LDA run on GeC5 (P3m1) finished: effective mass of electrons = 0.47 mₑ
PBEsol run on Be2RbBO3F2 (R32), -1% uniaxial strain along [0001] finished: effective mass of electrons = 0.54 mₑ
PBE run on TiHfY2O7 (Cm) (remark: doubtful) finished: effective mass of electrons = 3.86 mₑ
GLLB-SC run on SnCdMgGeO6 (R3), +3% biaxial strain in the (0001) plane, other dimensions held finished: effective mass of electrons = 0.27 mₑ